KLa2CuTeS3 (space group Cmcm), element: Cu by PBEsol, harmonic -> root-mean-square displacement of Cu along one axis at 298 K by PBEsol 0.143 Å